Simulation summary

amorphous In-Ga-Zn-O (In:Ga:Zn = 1:3:2), In atom (with a share of the trapped electrons; neighbours O at 2.19, 2.23, 2.35, 2.45 and 2.55 Å; nearest metal Zn at 2.72 Å; 2.04 Å from the defect) at an O vacancy (charge 0; the missing O was bonded to 1 In, 1 Ga and 1 Zn; nearest metals Zn at 1.7 Å, In at 2.0 Å, Ga at 2.6 Å, Zn at 3.2 Å and Ga at 3.6 Å) / r2SCAN (remark: such values missed their lab check, which had only other elements; a learned potential made the glass) / quadrupole coupling C_Q of ¹¹⁵In: 356 MHz / field-gradient asymmetry η: 0.27
amorphous In-Zn oxide (In:Zn = 5:1), In atom (bonded to 6 O; to 5 O without the defect; 2.65 Å from the defect) at interstitial H (charge +1; as a hydroxyl; nearest metals In at 2.5 Å, In at 2.6 Å, In at 2.7 Å, In at 2.9 Å and In at 3.0 Å) / HSE06 on r2SCAN geometries (remark: such values missed their lab check, which had only other elements; a learned potential made the glass) / quadrupole coupling C_Q of ¹¹⁵In: 183 MHz
amorphous oxide of In and Zn in the atomic ratio 2:1, In atom (bonded to 6 O; 3.51 Å from the defect) at interstitial H (charge +1; as a hydroxyl; nearest metals Zn at 2.7 Å, In at 2.7 Å, In at 2.9 Å, Zn at 3.0 Å and In at 3.2 Å) / r2SCAN (remark: such values missed their lab check, which had only other elements; a learned potential made the glass) / quadrupole coupling C_Q of ¹¹⁵In: 247 MHz / field-gradient asymmetry η: 0.22
amorphous In-Ga-Zn-O (In:Ga:Zn = 3:1:1), In atom (bonded to 5 O; to 6 O without the defect; 2.45 Å from the defect) at an O vacancy holding two H (charge +2; as one H on metal and a hydroxyl; the missing O was bonded to 2 In and 2 Zn; nearest metals In at 2.0 Å, Zn at 2.2 Å, In at 2.4 Å, Zn at 2.7 Å and Zn at 3.1 Å) / HSE06 on r2SCAN geometries (remark: such values missed their lab check, which had only other elements; a learned potential made the glass) / quadrupole coupling C_Q of ¹¹⁵In: 312 MHz
amorphous In-Ga-Zn oxide (In:Ga:Zn = 2:1:1), In atom (bonded to 6 O at 2.04 to 2.58 Å), defect-free, quenched sample 5 / HSE06 on r2SCAN geometries (remark: such values missed their lab check, which had only other elements; a learned potential made the glass) / quadrupole coupling C_Q of ¹¹⁵In: -213 MHz
low-density non-crystalline InGaZnO4 (mass density 4.75 g/cm³), In atom (bonded to 6 O; 3.83 Å from the defect) at an O vacancy (charge 0; the missing O was bonded to 2 Ga and 1 Zn; nearest metals Zn at 1.3 Å, Ga at 1.6 Å, Ga at 1.7 Å, Ga at 3.5 Å and In at 3.8 Å) / HSE06 on r2SCAN geometries (remark: such values missed their lab check, which had only other elements; a learned potential made the glass) / quadrupole coupling C_Q of ¹¹⁵In: 94 MHz
amorphous oxide of In and Ga in the atomic ratio 3:1, In atom (bonded to 5 O at 2.08 to 2.22 Å), quenched sample no. 1, free of defects / HSE06 on r2SCAN geometries (remark: such values missed their lab check, which had only other elements; a learned potential made the glass) / quadrupole coupling C_Q of ¹¹⁵In: -272 MHz
amorphous In-Zn oxide (In:Zn = 1:1), In atom (bonded to 6 O at 2.10 to 2.31 Å), defect-free, quenched sample 4 / r2SCAN (remark: such values missed their lab check, which had only other elements; a learned potential made the glass) / quadrupole coupling C_Q of ¹¹⁵In: 257 MHz / field-gradient asymmetry η: 0.48
amorphous oxide of In and Ga in the atomic ratio 1:5, In atom (bonded to 5 O at 2.04 to 2.16 Å), quenched sample no. 2, free of defects / r2SCAN (remark: such values missed their lab check, which had only other elements; a learned potential made the glass) / quadrupole coupling C_Q of ¹¹⁵In: 286 MHz / field-gradient asymmetry η: 0.77
amorphous In-Ga-Zn-O (In:Ga:Zn = 3:1:2), In atom (bonded to 5 O at 2.00 to 2.33 Å), quenched sample no. 7, free of defects / r2SCAN (remark: such values missed their lab check, which had only other elements; a learned potential made the glass) / quadrupole coupling C_Q of ¹¹⁵In: -310 MHz / field-gradient asymmetry η: 0.45
amorphous In-Ga oxide (In:Ga = 1:1), In atom (bonded to 5 O at 2.04 to 2.32 Å), defect-free, quenched sample 2 / HSE06 on r2SCAN geometries (remark: such values missed their lab check, which had only other elements; a learned potential made the glass; the sign means little, as η is near 1) / quadrupole coupling C_Q of ¹¹⁵In: -276 MHz
amorphous In-Ga-Zn-O (In:Ga:Zn = 10:1:1), In atom (bonded to 5 O at 2.10 to 2.19 Å), quenched sample no. 3, free of defects / r2SCAN with semicore states (remark: such values missed their lab check, which had only other elements; a learned potential made the glass) / quadrupole coupling C_Q of ¹¹⁵In: 104 MHz
amorphous In2O3, In atom (with a share of the trapped electrons; neighbours O at 2.15, 2.17, 2.51 and 2.52 Å; nearest metal In at 3.09 Å; 1.71 Å from the defect) at an O vacancy (charge 0; the missing O was bonded to 3 In; nearest metals In at 1.7 Å, In at 2.1 Å, In at 2.3 Å, In at 3.3 Å and In at 4.0 Å) / HSE06 on r2SCAN geometries (remark: such values missed their lab check, which had only other elements; a learned potential made the glass; the structure isn't a minimum in HSE06; it may ionize in a larger cell; the sign means little, as η is near 1) / quadrupole coupling C_Q of ¹¹⁵In: -289 MHz / field-gradient asymmetry η: 0.89
amorphous In-Ga-Zn oxide (In:Ga:Zn = 4:1:1), In atom (bonded to 6 O; 3.33 Å from the defect) at an O vacancy holding one H (charge +1; as H on metal; the missing O was bonded to 1 In and 2 Ga; nearest metals Ga at 1.8 Å, In at 2.3 Å, Ga at 2.7 Å, In at 3.6 Å and In at 3.6 Å) / LAK on r2SCAN geometries (remark: such values missed their lab check, which had only other elements; a learned potential made the glass; the sign means little, as η is near 1) / quadrupole coupling C_Q of ¹¹⁵In: -120 MHz
amorphous In-Ga-Zn-O (In:Ga:Zn = 2:1:2), In atom (neighbours O at 2.07, 2.12, 2.23 and 2.31 Å; H at 1.83 Å; nearest metal Zn at 3.17 Å; 1.83 Å from the defect) at an O vacancy holding one H (charge +1; as H on metal; the missing O was bonded to 3 In; nearest metals In at 2.1 Å, In at 2.1 Å, In at 2.6 Å, In at 3.3 Å and Zn at 3.5 Å) / LAK on r2SCAN geometries (remark: such values missed their lab check, which had only other elements; a learned potential made the glass) / quadrupole coupling C_Q of ¹¹⁵In: 221 MHz / field-gradient asymmetry η: 0.77
amorphous In-Ga-Zn-O (In:Ga:Zn = 1:2:1), In atom (bonded to 6 O at 2.06 to 2.50 Å), quenched sample no. 4, free of defects / HSE06 on r2SCAN geometries (remark: such values missed their lab check, which had only other elements; a learned potential made the glass) / quadrupole coupling C_Q of ¹¹⁵In: 237 MHz
amorphous In-Ga oxide (In:Ga = 2:1), In atom (bonded to 5 O and 1 H; to 6 O without the defect; 1.98 Å from the defect) at an O vacancy holding one H (charge +1; as H on metal; the missing O was bonded to 2 In and 1 Ga; nearest metals Ga at 1.9 Å, In at 2.0 Å, In at 2.1 Å, Ga at 3.4 Å and In at 3.6 Å) / r2SCAN (remark: such values missed their lab check, which had only other elements; a learned potential made the glass; the sign means little, as η is near 1) / quadrupole coupling C_Q of ¹¹⁵In: -270 MHz / field-gradient asymmetry η: 0.95
amorphous In-Ga-Zn oxide (In:Ga:Zn = 5:1:6), In atom (bonded to 5 O; 3.96 Å from the defect) at interstitial H (charge +1; as a hydroxyl; nearest metals In at 2.5 Å, In at 2.7 Å, In at 2.7 Å, Zn at 2.8 Å and Zn at 3.0 Å) / r2SCAN (remark: such values missed their lab check, which had only other elements; a learned potential made the glass) / quadrupole coupling C_Q of ¹¹⁵In: 157 MHz / field-gradient asymmetry η: 0.27
amorphous In-Ga-Zn-O (In:Ga:Zn = 2:1:3), In atom (with a share of the trapped electrons; neighbours O at 2.08, 2.09, 2.34 and 2.46 Å; nearest metal Ga at 2.62 Å; 2.65 Å from the defect) at interstitial H (charge -1; as a hydroxyl; nearest metals Zn at 2.4 Å, Zn at 2.5 Å, In at 2.6 Å, In at 2.6 Å and In at 2.7 Å) / HSE06 on r2SCAN geometries (remark: such values missed their lab check, which had only other elements; a learned potential made the glass; metals trap two of the electrons, and in HSE06 such forms are almost never as stable as charge +1; includes a lasting rearrangement of the glass; the sign means little, as η is near 1) / quadrupole coupling C_Q of ¹¹⁵In: 302 MHz / field-gradient asymmetry η: 0.91
amorphous In-Ga-Zn-O (In:Ga:Zn = 1:1:2), In atom (bonded to 5 O; 3.82 Å from the defect) at an O vacancy (charge 0; the missing O was bonded to 1 Ga and 2 Zn; nearest metals Ga at 1.5 Å, Zn at 1.6 Å, Zn at 1.7 Å, Zn at 3.2 Å and Ga at 3.3 Å) / LAK on r2SCAN geometries (remark: such values missed their lab check, which had only other elements; a learned potential made the glass) / quadrupole coupling C_Q of ¹¹⁵In: -273 MHz
amorphous In-Ga-Zn-O (In:Ga:Zn = 4:2:3), In atom (bonded to 5 O at 2.04 to 2.18 Å), quenched sample no. 1, free of defects / r2SCAN (remark: such values missed their lab check, which had only other elements; a learned potential made the glass) / quadrupole coupling C_Q of ¹¹⁵In: 295 MHz / field-gradient asymmetry η: 0.34
amorphous oxide of In and Zn in the atomic ratio 1:3, In atom (bonded to 6 O at 2.07 to 2.25 Å), quenched sample no. 1, free of defects / LAK on r2SCAN geometries (remark: such values missed their lab check, which had only other elements; a learned potential made the glass) / quadrupole coupling C_Q of ¹¹⁵In: -210 MHz
amorphous In-Ga-Zn-O (In:Ga:Zn = 5:1:3), In atom (bonded to 6 O; 2.58 Å from the defect) at interstitial H (charge -1; as a hydroxyl; nearest metals In at 2.4 Å, In at 2.6 Å, In at 2.6 Å, Ga at 2.7 Å and In at 3.0 Å) / LAK on r2SCAN geometries (remark: such values missed their lab check, which had only other elements; a learned potential made the glass; the structure isn't a minimum in HSE06; it may ionize in a larger cell; metals trap two of the electrons, and in HSE06 such forms are almost never as stable as charge +1) / quadrupole coupling C_Q of ¹¹⁵In: -207 MHz